r2SCAN+rVV10 gives a surface O atom (bonded to 2 H and 3 Mg; donating an H bond to F, donating an H bond to O; 0.2 Å above the adsorbate-free surface's top heavy atom) beside intact adsorbed WF6 on (111) facet of MgO, hydroxylated to 13.1 bridging OH per nm² (θ = 1.09 nm⁻²) (remark: at best metastable, as a reacted form is lower; a bond of the surface opens) a shortest O–H bond length of 0.98 angstrom, a maximum bond distance r_max(O–H) of 1.02 angstrom, a shortest O–Mg bond length of 2.14 angstrom, a maximum bond distance r_max(O–Mg) of 2.35 angstrom, a r(H···F) as hydrogen-bond donor of 1.44 angstrom and a r(H···O) as hydrogen-bond donor of 1.93 angstrom.